[r2SCAN+rVV10] HgMoO4 (No. 88): mean electron effective mass = 0.57 m_e
[HSE06 hybrid DFT] NaHg2GaS4 (No. 121), +0.75% biaxial strain in the (001) plane: mean electron effective mass = 0.16 m_e
[DFT (PBEsol)] LaLuO3 (No. 62): mean electron effective mass = 1.89 m_e
[LDA (VWN)] La2CdO4 (Cmce): mean electron effective mass = 0.45 m_e
[r2SCAN meta-GGA] Be2Sn2P3Sb (No. 5): mean electron effective mass = 0.34 m_e
[r2SCAN+D3(BJ)] Mg2SiS4 (No. 164), -2% uniaxial strain along [11-20]: mean electron effective mass = 0.34 m_e
[HSE06 hybrid DFT] ScAgSe2 (No. 164), +2.25% biaxial strain in the (10-10) plane, other dimensions held (remark: doubtful): mean electron effective mass = 0.68 m_e
[DFT-LDA] NiAs-type MgTe (P63/mmc): mean electron effective mass = 0.26 m_e
[HSE06 hybrid DFT] Na2Cd2AsP (No. 115): mean electron effective mass = 0.04 m_e
[SCAN] pyrochlore La2Zr2O7, -1% biaxial strain in the (001) plane: mean electron effective mass = 1.03 m_e
[optB86b-vdW] Kr (No. 225): mean electron effective mass = 0.46 m_e; vs experiment: Kr (solid, Fm-3m): electron mass = 0.5 m_e (from Wannier series of methyl iodide impurity, impurity absorption spectra)
[HSE06 hybrid DFT] Bi2Ge2O7 (No. 227), -1.2% uniaxial strain along [001]: mean electron effective mass = 0.45 m_e
[DFT (PBEsol)] triclinic Ag2Mo2O7 (remark: doubtful): mean electron effective mass = 1.54 m_e
[DFT (PBEsol)] Pb3Cd2S5 (I4/mmm), +0.75% biaxial strain in the (100) plane: mean electron effective mass = 0.24 m_e
[AM05] Ca2BO3F (No. 167): mean electron effective mass = 0.61 m_e
[r2SCAN meta-GGA] CsSnI2Br perovskite (No. 123): mean electron effective mass = 0.09 m_e
[r2SCAN meta-GGA] BaCuAs (No. 109) (remark: doubtful: the gap is so narrow that the bands may be inverted): mean electron effective mass = 0.10 m_e
[DFT-LDA] C16H12N2O8PtS4 (No. 2): mean electron effective mass = 1.34 m_e
[HSE06 hybrid DFT] Sc2GaF9 (No. 164), -3.6% uniaxial strain along [0001], other dimensions held (remark: doubtful: two programs disagree under PBEsol): mean electron effective mass = 3.61 m_e
[WC] MgLa2GeO6 (No. 148): mean electron effective mass = 2.22 m_e
[r2SCAN meta-GGA] BaSrYVO6 (No. 82), on the lattice of BaSrYTaO6 (remark: doubtful: two programs disagree under PBEsol): mean electron effective mass = 1.19 m_e
[DFT (PBEsol)] alpha-PbO2-type GeO2 (Pbcn): mean electron effective mass = 0.22 m_e
[HISS] LaMnSbO6 (No. 149), at 3 GPa (remark: doubtful): mean electron effective mass = 1.90 m_e
[r2SCAN meta-GGA] CsNaPo (No. 129): mean electron effective mass = 0.20 m_e
[r2SCAN meta-GGA] LaAlTiO5 (No. 15), -1.5% biaxial strain in the (001) plane (remark: doubtful): mean electron effective mass = 3.56 m_e
[PBEsol+D3(BJ)] CClAs (No. 107), at 1.5 GPa: mean electron effective mass = 0.81 m_e
[PBEsol+D3(BJ)] ZnPbSeTe (P3m1): mean electron effective mass = 0.42 m_e
[HLE17] Ag2CdSiS3Te (Cm), +0.8% biaxial strain in the (001) plane: mean electron effective mass = 0.23 m_e
[r2SCAN+D3(BJ)-ATM] C3H6Cl6Si3 (P-1), at 0.5 GPa (remark: doubtful): mean electron effective mass = 2.61 m_e
[DFT-LDA] SnCl3F3Si (No. 12): mean electron effective mass = 0.85 m_e
[r2SCAN meta-GGA] LaScAg2Cd2As4 (No. 156) (remark: doubtful): mean electron effective mass = 0.59 m_e
[HSE06 hybrid DFT] paraelectric LiNbO3 (No. 167): mean electron effective mass = 0.59 m_e